Q: What does PET-OMat-S (machine-learned potential) give for Cr2Co5NiS8 [I-4m2, #119]?
A: The formation energy is -0.52 eV/atom.

Task: estimate the PET-OMat-S (machine-learned potential) result for MgCd3S4 [P-43m].
Answer: bulk modulus 54 GPa

Q: What does PET-OMat-S (machine-learned potential) give for Pd substituting for Ni (13-fold site) in Ni8N [Fm-3m] (1 in 32)?
A: The substitution energy is 0.46 eV.

Task: estimate the DD-r2SCANH result for pyrite-type SiN2.
Answer: calculated widest gap near the Fermi level 7.376 eV and calculated gap between filled and empty levels 7.376 eV